Computed values

1. ordered CsPbCl$_{1.5}$Br$_{1.5}$ (P$\bar{4}$m2, no. 115), +2% isotropic strain within the (001) plane: PBE harmonic mean of the directional hole effective masses 0.212 m₀, mean biaxial stress (tension positive) 0.898 GPa
2. BaTe3 (P-421m), +2.4% uniaxial strain along [100]: PBE (remark: without LO-TO splitting) highest optical phonon frequency at Γ 148 cm-1